DFT results

| crystal | system | method | remark | core-level O 1s binding-energy shift (relative to the same atom without the defect) [eV] |
|---|---|---|---|---|
| SiO2 on 4H-SiC(11-20) | O atom (bonded to 2 Si at 1.62 to 1.65 Å with an angle of 118°; 4.5 Å from the defect's centre; 0.5 Å into the amorphous SiO2 from the interface) at an O vacancy (charge 0; 1.7 Å into the amorphous SiO2 from the interface) in a stack | HSE06 ΔSCF | atoms' shifts narrowly missed their lab check; one small model of the interface | -0.01 |